Calculated properties

With r2SCAN+rVV10, we obtain for Cs2HfSe3 (space group Cmcm, #63) an E_hull of 0.0 meV per atom, a crystal binding energy relative to isolated atoms of 4.35 eV per atom, a crystallographic density D_x of 5.18 g/cm3 and a formation energy per atom including spin-orbit coupling of -1.623 eV per atom. Calculations on Sr2CuIO6 (space group I4/m, #87) with r2SCAN yield a total spin moment M_spin with spin–orbit coupling (SOC) of 0.10 μB per formula unit. Calculations on NbGe (space group P2_13, #198) with r2SCAN yield a shear modulus μ of 83.3 GPa, a Young's modulus of 215 GPa, a Poisson ratio of 0.29, a crystallographic density D_x of 8.12 g/cm3, a hydrostatic bulk modulus of 170 GPa and a universal elastic anisotropy (A_U) of 0.11. With r2SCAN, we obtain for Y5TaRu6 (space group Immm, #71) a NN Ta–Ru separation of 2.73 Å and a NN Y–Ru separation of 2.82 Å. Calculations on Ca3Au2In4 (space group C2/m, #12) with r2SCAN yield a ratio of absorption cross-section to particle volume for a small sphere suspended in water at wavelengths of 400 to 700 nm of 21 μm²/μm³ and a ratio of absorption cross-section to particle volume for a small sphere suspended in water at wavelengths of 700 to 1350 nm of 5.2 μm²/μm³. Calculations on Ba3TiMo2O9 (space group C2, #5) with r2SCAN+U yield an average partial charge on barium by Bader partitioning of 1.58 e, an average partial charge on titanium by Bader partitioning of 2.35 e, an average partial charge on molybdenum by Bader partitioning of 2.32 e and an average partial charge on oxygen by Bader partitioning of -1.30 e. Calculations on ScZnAl (space group Imma, #74) with r2SCAN yield a color coordinate L* of 77, an a* value of 1, a yellowness (b*) of 5 and a chroma (C*_ab) of 5. With r2SCAN, we obtain for Ca6Zn16N (space group Im-3m, #229) a spectral reflectance R(λ) at 450 nm of 68 %, a spectral reflectance R(λ) at 550 nm of 67 %, a spectral reflectance R(λ) at 633 nm of 68 % and a spectral reflectance R(λ) at 650 nm of 70 %. With r2SCAN+rVV10, we obtain for Rb2Mg3GeP4 (space group C222, #21) an electron effective mass m* of 0.50 m0. With r2SCAN, we obtain for Pd2TaIn (space group P4/mmm, #123) a ρλ figure of merit along the worst transport axis of 11.1 ×10⁻¹⁶ Ω m². Calculations on SrTeO4 (space group Pbcn) with GW (G₀W₀@r2SCAN) yield a theoretical E_g (direct) of 5.37 eV, a VBM quasiparticle weight Z of 0.77, a spectral weight of the quasiparticle peak at the CBM of 0.83, a bandgap calculated with spin–orbit coupling (SOC) of 5.36 eV and a theoretical E_g^dir (with SOC) of 5.38 eV. With r2SCAN+rVV10, we obtain for EuCd2Sb2 (space group P-3m1, #164) a volume per atom of 29.3 Å3/atom.